Simulation summary

At the DD-r2SCAN level, a vanadium substitutional on hafnium in hafnon (HfO4Si) (ground-state structure at each charge state q) (remark: the supercell may bias an open shell's anisotropy; not checked against measurements) shows a rate of change of the formation energy with equibiaxial tensile strain in (001), charge -2, Fermi level at the top of the valence band of -48 meV/%, a dE_f/dε for uniaxial stress ∥ [100] (ε > 0 in tension, q = -2, EF = E_VBM, min. over orientations) of -31 meV/% and a formation energy change per unit tensile strain under [100] uniaxial stress, highest value over orientations, q = -2, EF at the valence band maximum of -15 meV/%. According to HSE, a hafnium substitutional on silicon next to a nitrogen substitutional on oxygen (Hf_Si–N_O) in low quartz (O2Si) (ground-state structure at each charge state q) (remark: the supercell may bias an open shell's anisotropy; depends on the cell's size; not checked against measurements) has a rate of change of the formation energy with equibiaxial tensile strain in (001), charge +2, Fermi level at the top of the valence band of -34 meV/%, a dE_f/dε for uniaxial stress ∥ [100] (ε > 0 in tension, q = +2, EF = E_VBM, min. over orientations) of -95 meV/% and a formation energy change per unit tensile strain under [100] uniaxial stress, highest value over orientations, q = +2, EF at the valence band maximum of 82 meV/%. According to DD-r2SCAN, a nitrogen substitutional on oxygen next to a zirconium substitutional on aluminum (N_O–Zr_Al) in corundum (Al2O3) (ground-state structure at each charge state q) (remark: the supercell may bias an open shell's anisotropy; not checked against measurements) has a rate of change of the formation energy with equibiaxial tensile strain in (001), charge -1, Fermi level at the top of the valence band of -558 meV/%, a dE_f/dε for uniaxial stress ∥ [100] (ε > 0 in tension, q = -1, EF = E_VBM, min. over orientations) of -210 meV/% and a formation energy change per unit tensile strain under [100] uniaxial stress, highest value over orientations, q = -1, EF at the valence band maximum of -172 meV/%. At the DD-r2SCAN level, a carbon substitutional on oxygen next to a nitrogen substitutional on oxygen (C_O–N_O) in polar orthorhombic HfO2 in Pca21, no. 29 (ground-state structure at each charge state q) (remark: the supercell may bias an open shell's anisotropy; not checked against measurements) shows a slope of the defect formation energy versus biaxial strain in the (001) plane (tensile positive) for charge state 0 of -339 meV/% and a formation energy change per unit tensile strain under [100] uniaxial stress, defect charge 0 of -135 meV/%. According to DD-r2SCAN, an iron substitutional on gallium next to a magnesium substitutional on gallium (Fe_Ga–Mg_Ga) in beta-Ga2O3 in C2/m, no. 12 (ground-state structure at each charge state q) (remark: the supercell may bias an open shell's anisotropy; not checked against measurements) has a slope of the defect formation energy versus biaxial strain in the (001) plane (tensile positive) for charge state 0 of -41 meV/% and a formation energy change per unit tensile strain under [100] uniaxial stress, defect charge 0 of -41 meV/%. At the r²SCAN level, Os on Sn's site in rutile SnO2 in P42/mnm (in its lowest form at each charge) (remark: the supercell may bias an open shell's anisotropy; not checked against measurements) shows a slope of the defect formation energy versus biaxial strain in the (001) plane (tensile positive) for charge state 0 of 83 meV/% and a formation energy change per unit tensile strain under [100] uniaxial stress, defect charge 0 of 17 meV/%.